{"formula": "Rb2HPO4·2H2O", "sg": "P21/c", "xc": "r²SCAN", "elastic stiffness constant C44 [GPa]": 11.8, "elastic stiffness constant C55 [GPa]": 17.9, "elastic stiffness constant C66 [GPa]": 3.9, "elastic stiffness constant C15 [GPa]": 9.5, "elastic stiffness constant C25 [GPa]": -3.1, "elastic stiffness constant C35 [GPa]": 8.6}